Simulation summary

| formula | symmetry | system | method | remark | result |
|---|---|---|---|---|---|
| β-ZrSi | Cmcm | (110) surface, 10.5 Å film | LDA | - | DOS within ~0.2 eV of EF 0.710 states/eV per atom |
| tetragonal Sc2CN (110) | P4/mmm | 4.6 Å thick film | PBEsol | - | DOS within ~0.2 eV of EF 0.568 states/eV per atom |
| rhombohedral IrPt (11-20) | R-3m | 9.6 Å thick film | PBEsol | - | DOS within ~0.2 eV of EF 1.572 states/eV per atom |
| AlSb | I-4m2 | (100) surface, 10.9 Å film | rev-vdW-DF2 | - | DOS within ~0.2 eV of EF 0.469 states/eV per atom |
| IrPtSi2 | P21/m | (001) surface, 18.3 Å film | PBE | - | DOS within ~0.2 eV of EF 0.240 states/eV per atom |
| delafossite PdCoO2 | R-3m | - | LDA | doubtful | DOS within ~0.2 eV of EF 0.181 states/eV per atom |
| molybdenum digermanide | - | (001) slab, thickness ~8 Å, Al replacing the outermost Ge atoms | LDA+SOC | - | DOS within ~0.2 eV of EF 0.853 states/eV per atom |
| Ti2Te2P | R-3m | sheet, 3 layers | rev-vdW-DF2 | - | DOS within ~0.2 eV of EF 0.467 states/eV per atom |
| ReWS4 | Pm | sheet, 2 layers | MS2 | - | DOS within ~0.2 eV of EF 0.454 states/eV per atom |
| cubic iron (111) | Fm-3m | 7.9 Å thick film | PBE | doubtful | DOS within ~0.2 eV of EF 2.440 states/eV per atom |
| hexagonal PbTaSe2 | P-6m2 | - | LDA | - | DOS within ~0.2 eV of EF 0.428 states/eV per atom; average Fermi velocity 5.091 10⁵ m/s |
| CoAgIr | Imm2 | (100) surface, 5.4 Å film | PBE | - | DOS within ~0.2 eV of EF 1.125 states/eV per atom; highest spin moment of any atom 2.102 μB |
| titanium monosilicide | - | (010) slab, thickness ~8 Å, Zr replacing the outermost Ti atoms | PBE | - | DOS within ~0.2 eV of EF 0.636 states/eV per atom |
| hexagonal niobium phosphide (11-20) | P-6m2 | 11.5 Å thick film | revPBE | - | DOS within ~0.2 eV of EF 0.494 states/eV per atom |
| CoAl | - | (100) film, about 8 Å thick (on the ordered crystal's own axes), with Ge for the outermost Al | WC | - | DOS within ~0.2 eV of EF 0.998 states/eV per atom; spin polarization around the Fermi energy -30.18 %; highest spin moment of any atom 1.178 μB |
| NiCu2 | Immm | (010) surface, 5.4 Å film | PBEsol | doubtful | DOS within ~0.2 eV of EF 1.023 states/eV per atom |